Calculated properties

Crystal  Method  Remark  Stacking fault energy [J/m²]
superlattice extrinsic stacking fault on (1 1 1) with displacement vector 1/3[-1 -1 2] on each of two planes in L12 Al3Sc  RPBE  not checked against measurements  0.127
the intrinsic stacking fault on (1 1 1) with displacement vector 1/6[1 1 -2] in fcc Rh  RPBE  not checked against measurements  0.198
intrinsic stacking fault on (1 1 1) with displacement vector 1/6[1 1 -2] in fcc Ir  RPBE  not checked against measurements  0.359
the I1 stacking fault on (0 0 0 1) with displacement vector 1/6[2 0 -2 3] in hcp Ru  RPBE  not checked against measurements  0.319
complex stacking fault on (1 1 1) with displacement vector 1/6[1 1 -2] in L12 Al3Li  RPBE  not checked against measurements  0.231
extrinsic stacking fault on (1 1 1) with displacement vector 1/6[1 1 -2] on each of two planes in fcc Cu  DFT (PBEsol)  not checked against measurements  0.050